TaWMoP₃ (Cm, monoclinic), (100) plane strained biaxially by -1% / GGA-PBE / lattice constant a 8.655 Å / lattice constant b 3.235 Å / lattice constant c 6.468 Å / density 10.34 g/cm³ / mean distance to the nearest neighbour 2.457 Å / shortest distance from P to its first shell of neighbours 2.442 Å
GeSe, sheet / GGA-PBE / lattice constant a 3.979 Å / lattice constant b 4.243 Å / mean distance to the nearest neighbour 2.539 Å / height between the outermost atoms 2.616 Å / shortest distance from Se to its first shell of neighbours 2.539 Å / longest distance from Se to its first shell of neighbours 2.666 Å
AuSn₂Sb₂ (Aea2, orthorhombic), (001) plane strained biaxially by +1% / GGA-PBEsol / lattice constant a 6.633 Å / lattice constant b 12.19 Å / lattice constant c 6.337 Å / density 8.791 g/cm³ / mean distance to the nearest neighbour 2.857 Å / shortest distance from Au to its first shell of neighbours 2.854 Å
Bi₃As₅ (R3m, rhombohedral), under an applied pressure of 1 GPa / GGA-PBEsol / lattice constant a 8.185 Å / lattice constant c 10.58 Å / density 8.130 g/cm³ / mean distance to the nearest neighbour 2.662 Å
LaSi2TaO8 (I-4m2), at 5 GPa / GGA-PBEsol / lattice constant a 6.799 Å / lattice constant c 5.948 Å / density 6.088 g/cm³ / mean distance to the nearest neighbour 1.731 Å / shortest distance from Ta to its first shell of neighbours 2.114 Å / longest distance from Ta to its first shell of neighbours 2.146 Å
AlGaO₃ (R3c, rhombohedral), (0001) plane strained biaxially by +3.6% / DFT-LDA / lattice constant a 5.025 Å / lattice constant c 12.80 Å / density 5.151 g/cm³ / mean distance to the nearest neighbour 1.912 Å / shortest distance from Ga to its first shell of neighbours 1.940 Å / longest distance from Ga to its first shell of neighbours 2.105 Å
WMoN₂ (C2/m, monoclinic), uniaxial strain ∥ [010]: +1% / GGA-PBE / lattice constant a 12.47 Å / lattice constant b 2.883 Å / lattice constant c 7.564 Å / density 12.55 g/cm³ / mean distance to the nearest neighbour 2.175 Å / shortest distance from W to its first shell of neighbours 2.158 Å
Si₈C₇Ge (Pm, monoclinic), uniaxial strain ∥ [010]: +0.75% / GGA-PBEsol / lattice constant a 5.523 Å / lattice constant b 3.158 Å / lattice constant c 10.49 Å / density 3.461 g/cm³ / mean distance to the nearest neighbour 1.915 Å / shortest distance from Ge to its first shell of neighbours 2.190 Å